Computed values

When Mg$_{Cd}$ (q = 0) (site 2 of 2) in ordered Mg$_{0.625}$Cd$_{0.375}$S (P-4, No. 81) (32-atom supercell, elemental reference states) is calculated with PET-OMat-S (machine-learned potential), the defect formation enthalpy ΔH$_f$ is -1.5 eV.
We ran DFT-LDA on Ti$_{Ge}$ (q = 0) in Ti$_2$VGe$_2$ (P4/mbm, No. 127) (30-atom supercell, elemental reference states) (remark: doubtful: it includes the strain energy of another functional's geometry) and found that its defect formation enthalpy ΔH$_f$ is 2.7 eV.
We ran WC on Pd$_{Si}$ (q = 0) (next to 3 Hf and 6 Pd) in HfPdSi (P31m, No. 157) (27-atom supercell, elemental reference states) (remark: doubtful: it includes the strain energy of another functional's geometry) and found that its defect formation enthalpy ΔH$_f$ is 1.0 eV.
When a neutral Se interstitial in RbAg3Se2 (P-3m1) (36-atom cell, from the pure elements) is calculated with r2SCAN meta-GGA, the defect formation enthalpy ΔH$_f$ is 0.9 eV.
We ran r2SCAN meta-GGA on Li$_{i}$ (q = 0) in LiSrZnF$_6$ (P312, No. 149) (27-atom supercell, elemental reference states) and found that its defect formation enthalpy ΔH$_f$ is -6.2 eV.
We ran BEEF-vdW on Nb$_{V}$ (q = 0) in TiNbVSn (F-43m, No. 216) (32-atom supercell, elemental reference states) (remark: doubtful: it includes the strain energy of another functional's geometry) and found that its defect formation enthalpy ΔH$_f$ is 0.1 eV.
We ran GGA-PBEsol on Va$_{Hg}$ (q = 0) in BeCdHgS$_3$ (P3m1, No. 156) (24-atom supercell, elemental reference states) (remark: doubtful) and found that its defect formation enthalpy ΔH$_f$ is 1.9 eV.
We ran PBEsol+D3(BJ) on Va$_{S}$ (q = 0) (site 2 of 3) in Ga$_7$AlSe$_5$S$_3$ (P3m1, No. 156) (48-atom supercell, elemental reference states) (remark: doubtful: it includes the strain energy of another functional's geometry) and found that its defect formation enthalpy ΔH$_f$ is 3.5 eV.
When Va$_{Ni}$ (q = 0) (site 1 of 2) in Ni$_2$AgCuAl$_6$ (P3m1, No. 156) (40-atom supercell, elemental reference states) is calculated with PET-OMat-S (machine-learned potential), the defect formation enthalpy ΔH$_f$ is 1.9 eV.
We ran PET-OMat-S (machine-learned potential) on Sn$_{Au}$ (q = 0) in Ag$_2$AuSn (P4/mmm, No. 123) (32-atom supercell, elemental reference states) and found that its defect formation enthalpy ΔH$_f$ is 0.6 eV.
We ran DFT-LDA on Va$_{Si}$ (q = 0) (6-fold site) in HfGe$_3$Si$_2$N$_8$ (R3m, No. 160) (28-atom supercell, elemental reference states) (remark: doubtful: it includes the strain energy of another functional's geometry) and found that its defect formation enthalpy ΔH$_f$ is 10.4 eV.
When Ga$_{Zn}$ (q = 0) (8-fold site) in Ca$_2$Zn$_3$InGa$_4$ (P-4m2, No. 115) (30-atom supercell, elemental reference states) is calculated with GGA-PBEsol (remark: doubtful: it relaxed to a cell whose proportions differ from the given one's by over 8%), the defect formation enthalpy ΔH$_f$ is -0.1 eV.